Relaxed structures from a DFT study of the aqueous cleavage of the B-O bond of BF2-OSi(OH)3 (a cluster model of borosilicate glass) by HF with H3PO4; 3 further explicit waters, its parts already together

They can include metastable forms and fragments. Learned potentials proposed many of the starting structures.

The reactants' complex (1 B, 3 F, 13 H, 11 O, 1 P and 1 Si atoms, singlet), relaxed in B3LYP-D4 in a continuum of water:
30
pbc="F F F"
O 0.176 -1.217 2.456
Si 0.623 0.3 2.824
O 0.662 0.467 4.445
O 2.097 0.744 2.333
O -0.462 1.365 2.157
B -1.767 1.437 1.868
F -2.645 0.481 2.204
F -2.281 2.566 1.362
F 2.5 0.836 -0.21
O -2.944 -1.53 -0.408
P -1.53 -0.981 -0.824
O -1.551 0.536 -0.483
O -1.459 -1.156 -2.379
O -0.477 -1.757 -0.098
O 1.941 -1.338 -1.038
O 0.937 -0.931 -3.471
O 0.365 1.958 -1.223
H -0.088 -1.438 1.527
H -0.076 0.126 4.973
H 2.283 0.802 1.355
H 0.264 2.858 -0.876
H -3.714 -1.048 -0.757
H -0.737 1.131 -0.803
H 1.707 -1.214 -2.003
H 1.059 -1.564 -0.605
H 2.225 -0.363 -0.661
H -0.557 -1.057 -2.817
H 1.12 -0.052 -3.843
H 1.124 -1.564 -4.185
H 1.204 1.602 -0.82

The products' complex (1 B, 3 F, 13 H, 11 O, 1 P and 1 Si atoms, singlet), relaxed in B3LYP-D4 in a continuum of water:
30
pbc="F F F"
O 1.971 -1.24 -0.203
Si 2.344 0.205 0.463
O 3.967 0.185 0.599
O 1.779 1.438 -0.484
O 1.689 0.435 1.929
B -1.087 -1.136 -2.419
F -1.484 -1.494 -3.717
F -1.998 -1.715 -1.481
F 0.206 -1.709 -2.186
O -0.976 0.863 1.674
P -1.44 2 0.816
O -0.255 2.894 0.314
O -2.351 2.951 1.672
O -2.306 1.563 -0.398
O 0.593 -2.881 1.541
O -1.526 -1.583 1.133
O -1.087 0.286 -2.2
H 1.314 -1.306 -0.93
H 4.409 0.886 1.102
H 1.975 1.461 -1.434
H -1.812 1.04 -1.144
H 0.715 0.596 1.966
H 0.54 2.39 -0.042
H -2.742 3.714 1.209
H 0.535 -3.804 1.248
H 1.222 -2.439 0.923
H -1.324 -0.605 1.355
H -0.661 -2.149 1.31
H -0.491 0.785 -2.776
H -1.719 -1.63 0.162

An intermediate (1 B, 3 F, 13 H, 11 O, 1 P and 1 Si atoms, singlet), relaxed in B3LYP-D4 in a continuum of water:
30
pbc="F F F"
O 1.785 -0.683 -1.635
Si 0.302 -1.325 -1.786
O -0.021 -2.484 -0.651
O 0.196 -2.074 -3.23
O -0.801 -0.151 -1.536
B -2.247 -0.139 -1.743
F -2.573 0.619 -2.882
F -2.758 -1.442 -1.88
F -2.871 0.479 -0.611
O 0.026 2.237 -0.821
P 0.986 2.232 0.419
O 1.624 3.671 0.465
O 1.982 1.121 0.353
O 0.138 2.266 1.728
O 2.117 -0.813 2.226
O -1.693 0.405 1.818
O -0.196 -1.727 1.863
H 1.938 -0.021 -0.914
H 0.43 -3.341 -0.716
H 0.537 -1.627 -4.02
H -2.181 0.431 0.963
H -0.291 1.327 -1.124
H 0.767 -1.358 2.066
H 2.14 -0.045 1.599
H 2.342 3.828 -0.173
H 2.256 -0.44 3.111
H -0.174 -2.066 0.914
H -2.357 0.494 2.52
H -0.583 1.558 1.802
H -0.823 -0.93 1.875

An intermediate (1 B, 3 F, 13 H, 11 O, 1 P and 1 Si atoms, singlet), relaxed in B3LYP-D4 in a continuum of water:
30
pbc="F F F"
O 1.239 3.536 1.171
Si 1.134 2.051 0.539
O 2.238 1.138 1.283
O 1.245 2.117 -1.078
O -0.357 1.335 0.938
B -1.736 1.793 0.525
F -2.55 1.803 1.649
F -2.257 0.879 -0.425
F -1.606 3.053 -0.047
O 2.541 -2.757 -1.254
P 1.373 -1.889 -0.638
O 0.11 -2.8 -0.69
O 1.789 -1.461 0.729
O 1.137 -0.676 -1.598
O -2.003 -1.907 0.428
O -0.293 -0.718 2.302
O -1.08 -0.271 -2.722
H 0.767 4.277 0.761
H 2.211 0.163 1.104
H 1.297 1.245 -1.516
H 0.512 -1.163 1.936
H 2.421 -3.026 -2.182
H -2.28 -1.09 -0.023
H -0.345 0.462 1.581
H -0.758 -2.429 -0.263
H -1.631 -1.588 1.276
H -1.584 -1.072 -2.937
H -0.155 -0.594 3.255
H 0.216 -0.593 -2.076
H -1.594 0.182 -2.027
